{"formula": "C8H4F6N4Zn", "sg": "P64", "xc": "r2SCAN+rVV10", "first-neighbor distance r(C–H) [Å]": 1.08, "first-neighbor distance r(C–F) [Å]": 1.34, "first-neighbor distance r(C–N) [Å]": 1.34, "first-neighbor distance r(Zn–N) [Å]": 1.99}
{"formula": "gallium(III) iodide", "sg": "P21/c", "xc": "r2SCAN+rVV10 shifted to the HSE06 gap", "real part of the refractive index for E ∥ b at 589 nm": 2.23, "refractive index n for 589 nm light polarised normal to (001)": 2.25, "refractive index at 589 nm for light polarized along a": 2.26}
{"formula": "scandium monoantimonide", "sg": "P63/mmc", "xc": "r2SCAN+rVV10", "elastic constant C11 [GPa]": 111, "elastic constant C12 [GPa]": 46.9, "elastic constant C13 [GPa]": 50.6, "elastic constant C33 [GPa]": 140, "elastic constant C44 [GPa]": 64.7}
{"formula": "Hg3In4Cl4", "sg": "Amm2", "xc": "r2SCAN+rVV10", "hole effective mass along b [m_e]": 0.27, "hole effective mass along the c axis [m_e]": 2.0, "hole effective mass along a [m_e]": 3.0}
{"formula": "CdInAlTeSe3", "sg": "P1", "xc": "HSE06", "theoretical electronic band gap [eV]": 2.1}
{"formula": "NbCo4Ni", "sg": "F-43m", "xc": "r2SCAN", "average Bader volume of Nb [Å3]": 13.4, "average Bader volume of Co [Å3]": 11.5, "average Bader volume of Ni [Å3]": 12.7}
{"formula": "ZrTi3C2S2", "sg": "P3m1", "xc": "r2SCAN", "ħω_p [eV]": 2.70, "rms band velocity at the Fermi level [×10⁵ m/s]": 4.33, "figure of merit ρ_0λ [×10⁻¹⁶ Ω m²]": 32.0, "minimum plasma frequency [eV]": 2.17, "maximum plasma frequency [eV]": 2.93, "ρλ product along the best axis [×10⁻¹⁶ Ω m²]": 27.3}
{"formula": "Sr2MnAlSe5", "sg": "Cmc21", "xc": "r2SCAN+rVV10", "d ln M/d ln V": 0.31, "bulk modulus B [GPa]": 45.7}
{"formula": "Ho3ReO7", "sg": "C2221", "xc": "r2SCAN", "bulk elastic modulus [GPa]": 163}
{"formula": "RbTl4Br5", "sg": "Immm", "xc": "r2SCAN+rVV10", "electron effective mass m* [m_e]": 0.58}
{"formula": "CaLa2Pd", "sg": "Cmcm", "xc": "r2SCAN", "magnetization M [μ_B/atom]": 0.2}
{"formula": "Y2InPb3", "sg": "Cmmm", "xc": "r2SCAN", "E_f [eV atom⁻¹]": -0.5}
{"formula": "La6P2NSe3", "sg": "C2/m", "xc": "r2SCAN+rVV10", "dip position in the reflection spectrum [nm]": 730, "reflectance R(λ_dip) [%]": 5}
{"formula": "fergusonite holmium orthoniobate", "xc": "r2SCAN", "electric field gradient V_zz at Nb [×10²¹ V/m²]": -9.85, "Nb-site field-gradient asymmetry parameter": 0.53, "magnitude of C_Q(Nb) [MHz]": 76.2, "max. NQR freq. (Nb) [MHz]": 12.4}
{"formula": "NbCo4Pt", "sg": "F-43m", "xc": "r2SCAN", "theoretical electronic band gap [eV]": 0.0}
{"formula": "Ca2Pt2Ga3Sn", "sg": "Cm", "xc": "r2SCAN", "average Ca Bader charge [e]": 1.39, "average Pt Bader charge [e]": -1.57, "average Ga Bader charge [e]": 0.11, "average Sn Bader charge [e]": 0.03}
{"formula": "Au(O2)F", "sg": "C2221", "xc": "r2SCAN+rVV10", "elastic constant C11 [GPa]": 167, "elastic constant C12 [GPa]": 29.5, "elastic constant C13 [GPa]": 41.5, "elastic constant C22 [GPa]": 39.2, "elastic constant C23 [GPa]": 36.5, "elastic constant C33 [GPa]": 47.0}
{"formula": "Ti2PtCu", "sg": "P21/m", "xc": "r2SCAN", "remark": "metallic, and in good metals electrons carry most of the heat", "K/G": 2.69, "longitudinal sound velocity [km s⁻¹]": 4.96, "transverse sound velocity [km s⁻¹]": 2.48, "average acoustic velocity [km s⁻¹]": 2.78, "Debye temperature [K]": 337, "amorphous limit of the lattice thermal conductivity [W/(m K)]": 0.91}
{"formula": "CuMg2(AsO4)2", "sg": "P-1", "xc": "r2SCAN", "shear modulus μ [GPa]": 42.8, "Young's modulus [GPa]": 109, "Poisson coefficient": 0.27, "density ρ [g/cm3]": 4.17, "bulk modulus B [GPa]": 70.8, "universal anisotropy index (5G_V/G_R + K_V/K_R − 6)": 1.4}
{"formula": "ScPt3Si2", "sg": "C2/m", "xc": "r2SCAN", "volume [Å³ per atom]": 16}
{"formula": "half-Heusler HfCoBi", "xc": "GW (G0W0 from r2SCAN)", "theoretical electronic band gap [eV]": 1.2}
{"formula": "Hf3O", "sg": "R-3c", "xc": "r2SCAN", "electronic density of states N(E_F) with SO coupling [per eV per atom]": 0.25, "spin-orbit-corrected cohesive energy E_coh [eV atom⁻¹]": 6.68}
{"formula": "Ru2Ir3Zn", "sg": "P4/mmm", "xc": "r2SCAN", "n(Ru 4d) per atom summed over filled states": 7.1, "occupied Ru 4d band centre relative to E_F [eV]": -3.43, "n(Ir 5d) per atom summed over filled states": 7.9, "occupied Ir 5d band centre relative to E_F [eV]": -3.56, "n(Zn 3d) per atom summed over filled states": 10, "occupied Zn 3d band centre relative to E_F [eV]": -7.40}
{"formula": "CsK3In2Cl6", "sg": "C2/m", "xc": "r2SCAN+rVV10", "electron effective mass m* [m_e]": 1.00}
{"formula": "LaRh2GaSn", "sg": "P4/nmm", "xc": "r2SCAN", "average interband ε₂ between 800 and 2500 nm": 34}
{"formula": "LaNiCu2", "sg": "Cmcm", "xc": "r2SCAN", "Im ε_inter at ħω = 0.5 eV": 64, "Im ε_inter at ħω = 0.75 eV": 52, "Im ε_inter at ħω = 1 eV": 32, "Im ε_inter at ħω = 1.25 eV": 24, "Im ε_inter at ħω = 1.5 eV": 17, "Im ε_inter at ħω = 2 eV": 17}
{"formula": "Y5Rh2Ir", "sg": "Pbam", "xc": "r2SCAN", "E_f [eV atom⁻¹]": -0.7}
{"formula": "TaNi2Ir", "sg": "P4/mmm", "xc": "r2SCAN", "volume [Å³ per atom]": 13}
{"formula": "Sc2NiZn", "sg": "P4/mmm", "xc": "r2SCAN", "volume [Å³ per atom]": 17}
{"formula": "Ba4CaMo3O12", "sg": "Immm", "xc": "HSE06", "theoretical electronic band gap [eV]": 0.8}
{"formula": "Li2IrPtCd2In2", "sg": "P-4m2", "xc": "r2SCAN", "density of states at the Fermi energy [per eV per atom]": 0.32}
{"formula": "KNaNdTaO5", "sg": "P4/nmm", "xc": "GW (G0W0 from r2SCAN)", "remark": "4f levels left out", "theoretical direct gap E_g^dir [eV]": 5.76, "quasiparticle weight at the valence band maximum": 0.77, "spectral weight of the quasiparticle peak at the CBM": 0.84, "theoretical E_g (with SOC) [eV]": 5.76, "theoretical smallest direct gap including spin–orbit coupling (SOC) [eV]": 5.76}